DFT results

LuRu<sub>3</sub>B<sub>2</sub> (P6/mmm), (0001) biaxial strain, ε = +3% by WC → density of states within about 0.2 eV of the Fermi energy 0.672 states/eV per atom
Ta<sub>2</sub>RuCo (P4/mmm) by optB86b-vdW (remark: not the ground state) → density of states within about 0.2 eV of the Fermi energy 1.167 states/eV per atom, average band velocity magnitude at E<sub>F</sub> 2.774 10⁵ m/s, degree of spin polarisation around E<sub>F</sub> -13.96 %, maximum spin magnetic moment on a single atom 0.846 μB
TaHf<sub>3</sub>Si<sub>3</sub>Ge (Pm), in the unit cell of TaTi<sub>3</sub>Si<sub>3</sub>Ge by PBEsol → density of states within about 0.2 eV of the Fermi energy 0.446 states/eV per atom
AuCuSn2 (Pnnm) by TPSS → density of states within about 0.2 eV of the Fermi energy 0.322 states/eV per atom
ZrTaTe<sub>4</sub> (P-3m1), ε = +1.5% along [11-20], all other strain components zero by r2SCAN+rVV10 → density of states within about 0.2 eV of the Fermi energy 0.524 states/eV per atom
PdSi (palladium monosilicide) (Pmmn) by WC+SOC → density of states within about 0.2 eV of the Fermi energy 0.247 states/eV per atom, average band velocity magnitude at E<sub>F</sub> 7.189 10⁵ m/s
TaN (tantalum(III) nitride) (P6<sub>3</sub>/mmc) by optB88-vdW → density of states within about 0.2 eV of the Fermi energy 0.168 states/eV per atom, average band velocity magnitude at E<sub>F</sub> 4.044 10⁵ m/s
Ru2NiAl (Fm-3m) by PBEsol → density of states within about 0.2 eV of the Fermi energy 1.128 states/eV per atom, average band velocity magnitude at E<sub>F</sub> 2.767 10⁵ m/s
PbGeSi<sub>6</sub> (P3m1) by GFN1-xTB (tight binding) → density of states within about 0.2 eV of the Fermi energy 0.220 states/eV per atom, VRH shear modulus G 25.96 GPa, E<sub>VRH</sub> 68.70 GPa, elastic constant C<sub>11</sub> 99.00 GPa, elastic constant C<sub>12</sub> 48.03 GPa, elastic constant C<sub>13</sub> 41.12 GPa
KLaNb<sub>2</sub>O<sub>6</sub> (P4/mmm) by r²SCAN → density of states within about 0.2 eV of the Fermi energy 0.270 states/eV per atom
Cd<sub>2</sub>LaTaN<sub>4</sub> (I-4m2), in the unit cell of Ca<sub>2</sub>LaTaN<sub>4</sub> by PBEsol → density of states within about 0.2 eV of the Fermi energy 0.052 states/eV per atom
NaAlSi (P4/nmm), under uniaxial strain of +1.5% in the [001] direction by r²SCAN → density of states within about 0.2 eV of the Fermi energy 0.104 states/eV per atom, energy difference ΔE with respect to the unstrained lattice 0.870 meV atom⁻¹, tension-positive uniaxial stress 0.893 GPa
BiTiO<sub>3</sub> (Pm-3m), pressurized to 6 GPa by revTPSS → density of states within about 0.2 eV of the Fermi energy 0.439 states/eV per atom
ReRu<sub>9</sub> (P-6m2) by LDA → density of states within about 0.2 eV of the Fermi energy 0.781 states/eV per atom
TiTaSi2 (Pmmm), on the lattice of TiVSi2 by LDA → density of states within about 0.2 eV of the Fermi energy 0.511 states/eV per atom, average band velocity magnitude at E<sub>F</sub> 5.323 10⁵ m/s
Sn<sub>5</sub>C<sub>3</sub> (Pm), pressurized to 3 GPa by r²SCAN → density of states within about 0.2 eV of the Fermi energy 0.319 states/eV per atom
NbMoSe<sub>2</sub>Te<sub>2</sub> (P-6m2) by LDA → density of states within about 0.2 eV of the Fermi energy 0.816 states/eV per atom
SrVSb<sub>2</sub> (I4/mmm), (110) biaxial strain, ε = +0.5% by PBEsol → density of states within about 0.2 eV of the Fermi energy 0.667 states/eV per atom, maximum spin magnetic moment on a single atom 1.285 μB, energy difference ΔE with respect to the unstrained lattice 0.221 meV atom⁻¹, half-trace of the in-plane stress tensor (compression negative) 0.398 GPa
CaCuAlSb<sub>2</sub> (P3m1), (0001) biaxial strain, ε = +1.5% by AM05 → density of states within about 0.2 eV of the Fermi energy 0.098 states/eV per atom
LuHgSn (F-43m), in the unit cell of LuAuSn by PBE → density of states within about 0.2 eV of the Fermi energy 0.583 states/eV per atom, average band velocity magnitude at E<sub>F</sub> 6.184 10⁵ m/s
Ge2Ga2Te5 (R3m), +0.75% biaxial strain in the (0001) plane by LDA (remark: doubtful) → density of states within about 0.2 eV of the Fermi energy 0.265 states/eV per atom
NbMoSSe<sub>3</sub> (P3m1) by rev-vdW-DF2 → density of states within about 0.2 eV of the Fermi energy 0.468 states/eV per atom
RuIr5 (C2/m) by WC → density of states within about 0.2 eV of the Fermi energy 0.865 states/eV per atom
Mo<sub>2</sub>BC (molybdenum boron carbide) (I-4m2), (001) biaxial strain, ε = +2% by optB86b-vdW → density of states within about 0.2 eV of the Fermi energy 0.479 states/eV per atom
bcc indium metal by MS2 → density of states within about 0.2 eV of the Fermi energy 0.447 states/eV per atom, average band velocity magnitude at E<sub>F</sub> 15.79 10⁵ m/s
CoNiAu<sub>2</sub>Sn<sub>4</sub> (C2/m), -4.5% equibiaxial strain in (001), other strain components zero by SCAN → density of states within about 0.2 eV of the Fermi energy 0.381 states/eV per atom
Na<sub>3</sub>Ag<sub>2</sub> (P4/mmm), [100]–[001] shear strain: +4.5% by PBEsol → density of states within about 0.2 eV of the Fermi energy 0.282 states/eV per atom, energy difference ΔE with respect to the unstrained lattice 1.753 meV atom⁻¹, shearing stress 0.522 GPa
ordered Hf<sub>0.75</sub>Zr<sub>0.25</sub>N (Imm2) by TPSS → density of states within about 0.2 eV of the Fermi energy 0.242 states/eV per atom
TaWMo2P4 (Pmm2), +0.8% biaxial strain in the (001) plane by revPBE+SOC → density of states within about 0.2 eV of the Fermi energy 0.381 states/eV per atom
BaFe2S4 (I4/m), -1.5% uniaxial strain along [001] by LAK (remark: doubtful: the average over energy may be far from the value at the Fermi level itself, and can even change the other way) → density of states within about 0.2 eV of the Fermi energy 0.696 states/eV per atom
ScZrRu3Ni3 (P-4m2), +0.8% uniaxial strain along [110] by optB88-vdW → density of states within about 0.2 eV of the Fermi energy 0.990 states/eV per atom
Nb<sub>2</sub>W<sub>2</sub>Mo (Cm) by LDA → density of states within about 0.2 eV of the Fermi energy 0.512 states/eV per atom